First-principles data

[PBEsol ΔSCF on r2SCAN+rVV10 geometries] amorphous SiO2 bearing 4.1 OH groups per square nanometer, C atom (in a molecule with no bond to the surface; bonded to 2 H, N and C; one of 2 alike) of intact adsorbed trimethyl(pyrrolidino)silane, surface concentration Γ = 0.69 nm⁻² (remark: not checked against measurements; one small patch, and a learned potential made the glass; the surface is metastable, as it has a lower form; at best metastable, as a reacted form is lower): core-level C 1s binding-energy shift (relative to C bonded to 2 H, N and C in gaseous SiMe3(NC4H8)) = 0.00 eV